DFT results

orthorhombic GaPd2Te (Pmc21, no. 26) by DFT-r2SCAN → bulk modulus 89 GPa
rhombohedral Sb (R-3m), (0001) surface by r2SCAN+rVV10 → surface energy 0.3 J/m²
(001)-oriented orthorhombic IrRu2 surface (Cmcm, no. 63) by r2SCAN+rVV10 → surface energy 3.2 J/m²
ThSi2 (I41/amd) by DFT-PBEsol → formation energy -0.7 eV/atom; vs measured: formation enthalpy -42 kcal/mol (Cc (tetragonal, α), 298 K)
(103)-oriented tetragonal MgBa2F6 surface (I4/mmm, no. 139) by DFT-r2SCAN → surface energy 0.5 J/m²
monoclinic Ge2SeS (P21/m, no. 11), copper interstitial (Cu_i) by the study of a defect in DD-RSH-CAM (on r2SCAN+rVV10's structures) → donor ionisation energy EC − ED calculated with DD-RSH-CAM 0.68 eV, DD-RSH-CAM acceptor transition level of the defect relative to the valence band maximum 0.93 eV, depth of the deepest CTL from the closest band edge (DD-RSH-CAM functional) 0.68 eV
rhombohedral Ni3K2F8 (R-3m, no. 166) by r2SCAN+U → density ρ 3.48 g/cm^3, E_hull (compound itself excluded from the hull) 71 meV per atom
YRhGe (Pnma) by DFT-r2SCAN → magnetic moment per atom 0.0 Bohr magnetons per atom
cubic GaAcO3 (Pm-3m, no. 221) by r2SCAN+rVV10 → volume per atom 12 A^3/atom
(131)-oriented orthorhombic CoBaO2 surface (Cmcm, no. 63) by DFT-r2SCAN → surface energy 0.8 J/m²
rhombohedral Ti2MnZnO6 (R3, no. 146) by r2SCAN+U → magnetic moment per atom 0.0 Bohr magnetons per atom
AgZnInTe3 (Cm), (100) surface by DFT-r2SCAN (remark: may be polar) → surface energy 0.4 J/m²
rhombohedral NiZnLa2O6 (R-3, no. 148) by r2SCAN+U → elongation of the crystal's equilibrium form 1, flatness of the Wulff polyhedron 1.02, percentage of total facet area from the dominant form in the equilibrium morphology 44 %, area-weighted mean surface energy from the Wulff construction 1.31 J/m², formation energy at a particle size of 5 nm -2.430 eV/atom, Wadell sphericity of the Wulff polyhedron 0.93
orthorhombic AlBiSe3 (Ama2, no. 40) by a calculation of effective masses (r2SCAN on HSE06+D3's structure, without spin-orbit coupling) → mean hole effective mass mh* 1.13 m0, effective hole mass mh* along the direction of smallest mass 0.59 m0, effective hole mass mh* along the direction of largest mass 3.62 m0, valence-band DOS effective mass 2.38 m0, VB1–VB2 splitting at the VBM 0.37 eV, smallest energy separation to the next band among states near the valence band maximum 0.24 eV
cubic SnRhTa (F-43m, no. 216) by DFT-r2SCAN → magnetic moment per atom 0.0 Bohr magnetons per atom
tetragonal AlInCu2Se4 (I-4, no. 82) by the study of doping limits (r2SCAN+rVV10, against HSE06's band edges) → EC − EF at the n-type doping limit 0.47 eV, p-type pinning energy relative to the VBM -0.16 eV, lower of the two doping limits, each measured into the gap from its band edge -0.16 eV
Hf2N (P42/mnm), (111) surface by the study of adsorption in HSE06+D4 (starting from r2SCAN's structures) → adsorption energy of hydrogen from HSE06 with the D4 dispersion correction -1.39 eV
NaSCN (Pnma) by r2SCAN+rVV10 → shear modulus of elasticity 8 GPa, E-modulus 22 GPa
Ti4Ni4Ge7 (I4/mmm) by DFT-r2SCAN → magnetic moment per atom 0.0 Bohr magnetons per atom
AgZnGaSe3 (I-42d) by DFT-HSE06 → volume per atom 24 A^3/atom
Na4F3 (R-3m) by r2SCAN, for its lowest face → γs 0.27 J/m², work function Φ 1.91 eV
Ba3SbBO3 (P63/mmc) by DFT-r2SCAN → self-trapped hole (STH) level above Ev 0.58 eV, STH binding energy 0.13 eV, depth of the small hole polaron state localised on oxygen 0.00 eV
orthorhombic Zn2PdCa2 (Immm, no. 71) by r2SCAN+rVV10 → magnetic moment per atom 0.0 Bohr magnetons per atom
perovskite VYO3 (Pnma, no. 62) by DFT-HSE06 → density ρ 5.58 g/cm^3, E_hull (compound itself excluded from the hull) -30 meV per atom